First-principles data

* α-cristobalite SiO₂(101) with a single-silanol density of 4.9 nm⁻², band of the skeletal bend at C bonded to O and Ru (mixed with the skeletal bend at Ru bonded to seven C and O; skeletal bend at CH bonded to two C and Ru; the highest in wavenumber of 3 such; 2 modes per cell) at the reacting site after the step O-H* + RuCpEt(CO)2 → O-Ru(C5H5)(CO)2* + C2H6, simulation cell of 1.6 nm²: rev-vdW-DF2 (remark: not checked against measurements; the product may have lower forms) infrared intensity (per cell, field normal to the surface) 20 km/mol
* V_O near the a-Hf₀.₅Zr₀.₅O₂/a-SiO₂ interface, 5.4 Å into the amorphous SiO2 from interface 1, total charge 0, reaction: Si-Si + H2 → Si-H + H-Si: HSE06 hybrid DFT (remark: one path at one site in one model; the products have a lower arrangement; not checked against measurements) reverse barrier 1.76 eV, reaction energy (final less initial state) 1.62 eV
* Si, germanium–sulfur defect pair (Ge(Si)–S(Si)), net magnetization 0 μB (q = +2), 1 μB (q = +1): HSE06 hybrid DFT (remark: such barriers missed their lab check, and real ones can be far lower) classical capture barrier from the configuration-coordinate curves (hole capture at charge +1) 0.41 eV
* Y₂O₃ (amorphous), reaction Y-O + H2 → Y-H + H-O of one molecule with one Y-O bond, pre-reaction complex at one 2.29 Å bond chosen for its low TS energy, attacked Y coordinated by 6 O, leaving O by 3 Y at 104° and 151° to that bond: r2SCAN+rVV10 (remark: a learned potential made the glass) Bader charge of the attacked Y 2.21 e, Bader charge of the leaving O -1.40 e, Bader charge of the molecule's attacking H -0.19 e, Bader charge of the transferred H 0.12 e
* zircon-type ZrSiO₄, phosphorus–vacancy defect pair (P(Si)–V(Si)), lowest formation energy configuration for each q: DD-r2SCAN (remark: not checked against measurements) relaxation volume (charge -3, Fermi level at the valence band top) 10.5 Å³, relaxation volume (charge -3, Fermi level at the conduction band bottom) -2.4 Å³, slope of the formation energy with tensile biaxial strain in the (001) plane (charge -3, Fermi level at the valence band top) -157 meV/%, slope of the formation energy with tensile strain under uniaxial stress along [100] (charge -3, Fermi level at the valence band top, minimum over orientations) -76 meV/%, slope of the formation energy with tensile strain under uniaxial stress along [100] (charge -3, Fermi level at the valence band top, maximum over orientations) -73 meV/%
* corundum (Al₂O₃), yttrium–vacancy defect pair (Y(Al)–V(O)), net magnetization 1 μB (q = -1), 0 μB (q = -2): DD-r2SCAN (remark: the spin is unsure; a lower electronic state was found; such barriers missed their lab check, and real ones can be far lower) classical capture barrier from the configuration-coordinate curves (electron capture at charge -1) 0.01 eV, Marcus capture barrier (electron capture at charge -1) 0.01 eV
* the reaction CpH* → (Cp)* + H* on Al-terminated NiAl(100): rev-vdW-DF2 (remark: this method missed its lab check) activation barrier from the adsorbed reactant 1.16 eV, energy of the transition state relative to the gas-phase reactant -1.53 eV
* pristine (1̄11) facet of m-HfO₂, C atom (bonded to 2 H, O and C; one of 4 alike) of intact adsorbed Si(OEt)4, θ = 0.76 nm⁻²: HSE06 ΔSCF on r2SCAN+rVV10 geometries (remark: its lab check passed, but had no case like this) core-level C 1s binding energy (from the vacuum level of the adsorbate-free surface, calibrated to one measured line) 291.90 eV
* the gas-phase oxidative addition Pt(CH3)2(cod) + GeH4 → PtH(GeH3)(CH3)2(cod), cod: 1,5-cyclooctadiene: PW6B95-D3(BJ)//ωB97X-D3(BJ) (remark: the same calculation in ωB97M-V missed its lab check on activation energies) activation enthalpy at 298 K (from separated reactants, singlet path) 62.0 kJ/mol
* a free-standing (011) film of 8 cation layers cut from polar orthorhombic (Pca21) Hf0.5Zr0.5O2, polar axis c, Hf and Zr in alternate planes, 1×2 cell, with 3 × (F⁻ added on the positive face and O replaced by F on the negative face) per 75 Å² cell: r2SCAN+rVV10 (remark: not checked against measurements; includes the effect of the field from its faces' net charge; the bare film is only metastable; it may have no barrier to the lower form; only metastable) energy change from the bare film (per pair of charges put on the faces, taking up HF and giving off H2O, negative if favorable) -3.457 eV
* wurtzite GaN with Ca on 16.7% of the cation sites and Zr on 16.7% of the cation sites, (0001) film at -2% biaxial strain, one quasi-random Ga32Ca8Zr8N48 cell, single domain: r2SCAN+rVV10 clamped-ion piezoelectric constant e33 -0.92 C/m², internal-strain part of the piezoelectric constant e33 1.84 C/m², clamped-ion elastic constant C33 372 GPa
* orthorhombic IrSi (iridium silicide) [No. 62], silicon-site cobalt (Co(Si)): optB86b-vdW on r2SCAN geometries (remark: not checked against measurements) solution energy (against bulk Co and bulk Si) 2.92 eV
* substitutional Al on the Ga site near the interface of Al₂O₃ on GaN(0001), 0.8-Å depth in GaN relative to interface 1, (0001) (Ga-polar) GaN face adjoining Al₂O₃, bonded to 3 N plus 1 O atoms: r2SCAN meta-GGA (remark: one site in one model; shallow levels aren't counted) stable charge across the gap of GaN 0.00 e
* gas-phase ligand exchange SiH(N(CH₃)₂)3 + GeH₄ → SiH₂(N(CH₃)₂)2 + GeH₃N(CH₃)₂: ωB97X-D3(BJ) reaction entropy at 298 K and 1 bar 41.0 J/(mol K), zero-point contribution to the reaction enthalpy 2.5 kJ/mol
* the reaction Rh(Me-amd)(CO)2* → Rh(Me-amd)(CO)* + CO* on Rh(111) precovered with 10.2 Si per nm², 1.57 nm² cell, Me-amd: N,N'-dimethylacetamidinate: r2SCAN+rVV10//rev-vdW-DF2 (remark: the same calculation in rev-vdW-DF2 missed its lab check on clean surfaces' barriers; the barrier may be too high, as the path starts above the reactants' lowest state; the slab's lower magnetic state isn't used; it binds differently on the clean surface) energy of the transition state less that on the clean surface, both relative to the gas 0.72 eV
* cubic C [No. 227], boron–oxygen defect pair (B(C)–O(C)), lowest formation energy configuration for each q: r2SCAN meta-GGA (remark: the spin is unsure) lowest principal value of the elastic dipole (positive if it expands the crystal) (charge -1, Fermi level at the valence band top) 1.0 eV, middle principal value of the elastic dipole (positive if it expands the crystal) (charge -1, Fermi level at the valence band top) 22.8 eV, highest principal value of the elastic dipole (positive if it expands the crystal) (charge -1, Fermi level at the valence band top) 23.4 eV
* beta-Ga₂O₃, calcium–lithium defect pair (Ca(Ga)–Li(Ga)), charge -1, on the Ga site with 4 O at 1.84 to 1.87 Å and the Ga site with 6 O at 1.94 to 2.07 Å, atom: O with 1 O at 1.50 Å, 1 Li at 1.92 Å, 1 Ga at 2.01 Å and 1 Ca at 2.36 Å, 1.9 Å from the defect: r2SCAN ΔSCF (remark: such values missed their lab check; less sure, as charge may have moved towards the hole) core-level O 1s binding-energy shift (relative to the same site in the perfect crystal) 1.20 eV, core-level O 1s binding-energy shift (relative to the mean over O's sites in the perfect crystal) 0.98 eV, final-state (screening) part of the O 1s shift (relative to the same site in the perfect crystal) 0.06 eV
* amorphous indium-zinc oxide (1:3 In:Zn), Zn atom (bonded to 4 O; 2.87 Å from the defect) at interstitial H (charge +1; as a hydroxyl; nearest metals Zn at 2.2 Å, Zn at 2.5 Å, In at 2.7 Å, In at 2.8 Å and Zn at 2.8 Å): HSE06 on r2SCAN geometries (remark: such values missed their lab check; a learned potential made the glass) quadrupole coupling C_Q of ⁶⁷Zn -18.7 MHz
* pristine (111) facet of bixbyite-phase In₂O₃, etch step *OH + *OH → *O + H2O(g) (H2O forming from OH and a neighbouring OH; once the site has reacted with 2 HBr), in-plane cell area of 1.78 nm²: transition-state theory on r2SCAN+rVV10 (remark: not checked against measurements; the initial surface may have a lower form; the products lie above the transition state) log10 of the rate constant of crossing the barrier in s⁻¹ (25 °C) -11.7, log10 of the rate constant of crossing the barrier in s⁻¹ (250 °C) -1.1, log10 of the rate constant of crossing the barrier in s⁻¹ (600 °C) 4.5
* amorphous gallium-zinc oxide (5:1 Ga:Zn), O atom (bonded to 2 Ga and 1 Zn; 3.38 Å from the defect) at interstitial H (charge +1; as a hydroxyl; nearest metals Ga at 2.3 Å, Ga at 2.4 Å, Ga at 2.7 Å, Ga at 2.9 Å and Ga at 3.0 Å): HSE06 on r2SCAN geometries (remark: such values missed their lab check; a learned potential made the glass; the sign means little, as η is near 1) quadrupole coupling C_Q of ¹⁷O -4.91 MHz
* amorphous gallium-zinc oxide (1:1 Ga:Zn), O atom (bonded to 1 Ga and 2 Zn; 2.98 Å from the defect) at interstitial H (charge -1; as a hydroxyl; nearest metals Zn at 2.2 Å, Zn at 2.3 Å, Zn at 2.4 Å, Zn at 2.5 Å and Zn at 2.8 Å): HSE06 on r2SCAN geometries (remark: such values missed their lab check; a learned potential made the glass; metals trap two of the electrons; includes a lasting rearrangement of the glass) quadrupole coupling C_Q of ¹⁷O 5.62 MHz
* N substituting for Si, plus added H, near the SiO₂/Si(001) interface in structural model 3, in the silicon, 7.3 Å away from interface 1: TASK (remark: one site in one model; shallow levels aren't counted; the passivant doesn't stay bonded at the defect) stable charge across the gap of Si 0.00 e
* HfSiO4 [I41/amd], Ag on Si's site: HSE06 hybrid DFT emission width at 300 K (electron capture at charge -1) 0.67 eV
* pristine InAs(110), surface As atom (bonded to 3 In, and to Zn of the adsorbate; 0.3 Å below the adsorbate-free surface's top heavy atom) beside the adsorbed product of the step ZnEt2 → ZnEt* + Et*, θ = 0.64 nm⁻²: PBEsol ΔSCF on r2SCAN+rVV10 geometries (remark: its lab check passed, but had no case like this; the product may have lower forms) core-level As 3d5/2 binding-energy shift (relative to the substrate's own line) 0.12 eV